DFT results

## H_i near the a-Al₂O₃/a-InGaZn₄O₇ interface, host a-InGaZn₄O₇, depth from interface 2: 3.9 Å, bonded neighbors: 1 O at q = +1, 1 In and 1 Zn at q = -1
HSE06 hybrid DFT results
remark: one site in one model; one charge is only metastable; includes a wider rearrangement of the stack; its depth differs with its charge; this method missed its lab check
ε(+1/0) − E_VBM, a-InGaZn₄O₇: 4.85 eV
CTL (+1/0) depth below the a-InGaZn₄O₇ CBM: -2.38 eV
ε(+1/0) − E_VBM, a-Al₂O₃: 5.06 eV
CTL (+1/0) depth below the a-Al₂O₃ CBM: 0.37 eV

## V_O defect in the interface region of a-HfO₂ on a-InGaZn₄O₇, 1.0 Å into the a-HfO₂ from interface 1
HSE06 hybrid DFT results
remark: one site in one model; one charge is only metastable; the defect moves or rebonds away from this site; a lower structure may be missing; this method missed its lab check
ε(+2/+1) − E_VBM, a-InGaZn₄O₇: 5.23 eV
ε(+2/0) − E_VBM, a-InGaZn₄O₇: 3.93 eV